At the HSE06 level, a (11-20)-oriented surface of indium aluminum selenide InAlSe2 (space group #160) (t_film = 9.3 Å) shows a computed band gap of 1.16 eV. At the PBEsol level, a (10-10)-oriented surface of scandium zirconium nitride Sc2ZrN3 (space group #164) (t_film = 13.8 Å) shows a surface energy of 2.97 J/m2. At the rMS-RPBEl level, a neutral Al-site vacancy (next to 3 Al, 4 Pt and 3 Ru) in Ru-Pt-Ni-Al compound Ru3Pt4NiAl4 (space group #8) (supercell size: 36 atoms) shows a density of states within about 0.4 eV of the Fermi level of 0.730 states/eV per atom. At the r2SCAN+D3(BJ) level, a neutral Ga-site vacancy (site 2 of 6) in Ga8As3Sb5 (space group #38) (32-atom simulation cell, with respect to the elemental phases) shows a formation energy of 2.67 eV. According to r2SCAN, Ag4ZnCdSi2S4Se4 (space group P1) has a hole mass (harmonic mean over directions) of 0.961 m_e and an energy of mixing from Ag2ZnSiS2Se2 and Ag2CdSiS2Se2 in the C2 structure of 4.493 meV/atom. At the PBEsol level, the lead tin selenide PbSn5Se6 (space group #12) shows a lattice constant a of 7.319 Å, a lattice constant b of 12.67 Å, a lattice constant c of 7.319 Å, a density of 6.616 g/cm³, a mean distance to the nearest neighbour of 2.964 Å and a β of the conventional cell of 109.5 °. At the r2SCAN level, a (101)-oriented surface of Co-Ni compound CoNi5 (space group #123) (t_film = 11.9 Å) shows a magnetic moment of 0.93 μB/atom. At the PBEsol level, a neutral Sn-on-Sc antisite in YScSn (space group P4/nmm) (24-atom cell, from the pure elements) shows a formation energy of -0.14 eV. At the PBEsol level, a neutral Ru antisite on the Ta site in Hf-Ta-Ru compound Hf3TaRu2 (space group #123) (supercell size: 24 atoms) shows a density of states within about 0.4 eV of the Fermi level of 0.638 states/eV per atom. According to HISS, a (100)-oriented surface of lithium platinum fluoride Li2PtF6 (space group #136) (t_film = 7.0 Å) has a computed smallest direct gap of 1.343 eV. According to PBEsol, an In-on-vanadium substitution in A15 V3Sn (on 1 of 24 sublattice sites) has a substitution energy of 0.84 eV. At the r2SCAN level, the (100) surface of Fe10Si (space group C2/m) (9.9 Å film) shows a density of states within about 0.2 eV of the Fermi level of 0.646 states/eV per atom, a spin polarisation near the Fermi level of -40.40 % and a largest spin moment on one atom of 3.154 μB.